diamond cubic elemental silicon (Fd-3m), O_i–O_i complex, charge 0, Cs symmetry, local vibrational mode: the 2nd highest of 4, an asymmetric Si-O-Si stretch by RPBE at r2SCAN's lattice => harmonic wavenumber (64-site cell, one k-point) 937 cm-1
hydroxylated (101) face of α-cristobalite SiO2 with 4.9 OH nm⁻² present as single silanols, band of the antisymmetric N-H stretch of NH2 bonded to Hf and N (one mode per cell) at the reacting site after the step O-HfCl3* + N2H4 → O-HfCl2(NHNH2)* + HCl (earlier: HfCl4 binds at O-H and loses Cl as HCl), 1.6 nm² cell by r2SCAN+rVV10 (remark: such values missed their lab check in r2SCAN+rVV10; the product may have lower forms) => harmonic wavenumber 3525 cm-1, anharmonic wavenumber (Morse estimate) 3359 cm-1, harmonic wavenumber with D in place of H 2606 cm-1